First-principles data

Calculations on a pair made of an yttrium-for-hafnium substitution and a tin-for-hafnium substitution (Y_{Hf}–Sn_{Hf}) in monoclinic hafnia with r2SCAN yield a pair binding energy ((Sn_{Hf}–Y_{Hf})′ from Sn_{Hf}^{×} + Y_{Hf}′, energy released on pairing) of 0.07 eV and a pair binding energy ((Sn_{Hf}–Y_{Hf})′′′ from Sn_{Hf}′′ + Y_{Hf}′, energy released on pairing) of -0.35 eV.